Compound & Symmetry & Case & Theory & Remark & Change in total cell magnetization due to one vacancy [μ_B] \\
\hline
monoclinic Cu1 Pm6 S5 & C2/m, #12 & neutral V$_{\mathrm{S}}$ & DFT-r2SCAN & 4f moments left out & 0.00 \\
cubic O6 Sc1 Y3 & Ia-3, #206 & neutral V$_{\mathrm{Sc}}$ & DFT-r2SCAN & - & 1 \\
K4Ta3O10 & I4/mmm & neutral O vacancy & DFT-r2SCAN & - & -2.16 \\
Mg7NiO8 & P4/mmm & neutral O vacancy & r2SCAN+U & - & 0.00 \\
monoclinic Ge1 La2 Pd2 & C2/c, #15 & neutral V$_{\mathrm{Pd}}$ & DFT-r2SCAN & - & 0.00 \\
triclinic Ba1 Ga2 Se6 Si1 & P1, #1 & neutral V$_{\mathrm{Se}}$ & DFT-r2SCAN & - & 0.00 \\
Tl2Ru2O7 & Fd-3m & neutral O vacancy & DFT-r2SCAN & - & 0.00 \\
rhombohedral Ca1 Hg1 O2 & R-3m, #166 & neutral V$_{\mathrm{Hg}}$ & DFT-r2SCAN & - & 0.00 \\
cubic N4 Nb1 Ti3 & Pm-3m, #221 & neutral V$_{\mathrm{N}}$ & DFT-r2SCAN & - & 0.00 \\
monoclinic Fe2 Ge2 Mg2 N1 & C2/m, #12 & neutral V$_{\mathrm{N}}$ & DFT-r2SCAN & - & 0.00 \\
ThNiSn & F-43m & neutral Ni vacancy & r2SCANh & - & 0.00 \\
Mg2HgTe3 & Cc & neutral Hg vacancy & r2SCAN+rVV10 & - & 0.00 \\
MgGa2Se4 & I-4 & neutral Ga vacancy & r2SCAN+rVV10 & - & 1 \\
hexagonal Hf3 N4 Sr1 & P6$_3$/mmc, #194 & neutral V$_{\mathrm{N}}$ & DFT-r2SCAN & - & 0.00 \\
tetragonal Sb1 Te3 & P4/mmm, #123 & neutral V$_{\mathrm{Te}}$ & r2SCAN+rVV10 & - & 0.00 \\
orthorhombic As1 Cu1 Ge1 Te1 & Pmn2$_1$, #31 & neutral V$_{\mathrm{Te}}$ & r2SCAN+rVV10 & - & 0.00 \\
HfGeSe3 & Pnma & neutral Ge vacancy & r2SCAN+rVV10 & - & 0.00 \\
Li2TiVO5 & P4/nmm & neutral Ti vacancy & r2SCAN+U & - & 0.00 \\
trigonal Mg2 Mn2 O9 Ta2 & P-3c1, #165 & neutral V$_{\mathrm{O}}$ & DFT-r2SCAN & - & 0.00 \\
orthorhombic Cd5 Se4 Te1 & Imm2, #44 & neutral V$_{\mathrm{Cd}}$ & r2SCAN+rVV10 & - & 0.00 \\
K2HfSe3 & C2/m & neutral Se vacancy & r2SCAN+rVV10 & - & 0.00 \\
RbCuPdSe5 & P21/m & neutral Se vacancy & DFT-r2SCAN & - & 0.00 \\
Zn2FeAl3O8 & R-3m & neutral Al vacancy & DFT-r2SCAN & - & 0.00 \\
NbPt2Zn & I4/mmm & neutral Nb vacancy & DFT-r2SCAN & - & -1.95 \\